Task: estimate the PBEsol + non-self-consistent spin-orbit coupling on rescaled r2SCAN geometries result for a freestanding (110) thin film (t = 0.64 nm) of intermetallic OsAl in Pm3̄m (at 300 K, for charge transport in the [001] direction in a slab of 3 atomic planes) (remark: not checked against measurements).
Answer: ballistic conductance per width (Fermi level shifted by -0.2 eV) 7.76 G₀/nm, ballistic conductance per width (Fermi level shifted by -0.1 eV) 8.45 G₀/nm, ballistic conductance per width (Fermi level shifted by +0.1 eV) 8.44 G₀/nm and ballistic conductance per width (Fermi level shifted by +0.2 eV) 7.53 G₀/nm

Q: What does DFT-HSE06 give for a substitutional Ag impurity at the Al site (Ag_Al) in aluminium nitride (charge +1, spin 3/2, about C3v symmetry, nucleus: Al with 4 N at 1.87 to 1.89 Å, 3.17 Å from the atom with the most spin, mean of 6 alike)?
A: The quadrupole coupling eQVzz/h of ²⁷Al is -2.99 MHz, the field-gradient asymmetry η is 0.87, the net spin on the atom (in its Voronoi cell) is 0.003 electrons, the net s spin on the atom (in its PAW sphere) is -0.002 electrons, the net p spin on the atom (in its PAW sphere) is -0.003 electrons and the net d spin on the atom (in its PAW sphere) is 0.004 electrons.

Q: What does r2SCAN+rVV10 give for polar o-ZrO₂ co-doped with cation-site Al (3.12%) and anion-site H (1.56%) (unstressed, disorder represented by a single Zr₃₁AlO₆₃H quasirandom cell)?
A: The mean Bader charge of Al is 2.60 e, the mean Bader charge of Zr is 2.69 e, the mean Bader charge of O is -1.35 e and the mean Bader charge of H is -0.60 e.

Q: What does LAK on r2SCAN geometries give for a Zn atom (bonded to 5 O; to 4 O without the defect; 3.46 Å from the defect) at an O vacancy (charge +2; the missing O was bonded to 1 Ga and 3 Zn; nearest metals Ga at 1.8 Å, Zn at 2.2 Å, Zn at 2.3 Å, Zn at 2.3 Å and Zn at 3.1 Å) in amorphous Ga-Zn oxide (Ga:Zn = 1:2) (remark: such values missed their lab check; a learned potential made the glass)?
A: The quadrupole coupling C_Q of ⁶⁷Zn is 15.5 MHz.